ZnPb$_5$S$_5$Se (P2) was studied in LDA, where its volume equals 25 Å³ per atom. Within PET-MAD-S 1.6 (machine-learned potential), ZnPbSTe (P4/mmm) (at 1 GPa) is found to have a volume of 25 Å³ per atom. Within PET-OMAD-S (machine-learned potential), WVTaN$_3$ (Amm2) (at 1.5 GPa) is found to have a volume of 10 Å³ per atom. Within r2SCAN, TiTaNb2Ru4 (Amm2) (at 2 GPa) is found to have a volume of 15 Å³ per atom.